Calculated properties

formula  space group  case  method  remark  surface energy per unit area [J/m2]
SrPtGe3  I4mm  (100) surface  r2SCAN+rVV10  -  0.97
ZnSc2Ga2O7  P63mc  (10-11) surface  r²SCAN  may be polar  1.57
ThCr2Si2-type As₂BaPd₂(102) surface  I4/mmm  -  r²SCAN  -  0.61
B₂C₂LaTh(11-1) surface  P2₁/m  -  r²SCAN  -  0.88
Al₃Li₂O₈Ta(10-14) surface  R-3m  another cut  r²SCAN  -  1.98
AcGe₂Ni(111) surface  Cmcm  no spin  r²SCAN  -  1.10
AuPbY(100) surface  F-43m  another cut  r²SCAN  -  1.23
CHf₂Se MAX phase(0001) surface  -  -  r²SCAN  -  1.38
AlLa₃Mg₃Ni₂(10-10) surface  P-62m  no spin  r²SCAN  -  0.92
CsCl-type InRh(110) surface  Pm-3m  -  r²SCAN  -  1.18
Ir₄K₃Sn₄(211) surface  I-43m  -  r2SCAN+rVV10  -  1.00
Hf₃S₆Tl(0001) surface  P-62m  another cut  r²SCAN  -  0.15
Hg₂Mg(110) surface  I4/mmm  -  r²SCAN  -  0.34
CoLaSn₂(010) surface  Cmcm  no spin  r2SCAN+rVV10  -  1.25
CTl₂Zr₂(0001) surface  P-3m1  -  r²SCAN  -  0.66
thorium disilicide (ThSi₂)  P6/mmm  (10-10) slab  r2SCAN+rVV10  -  1.19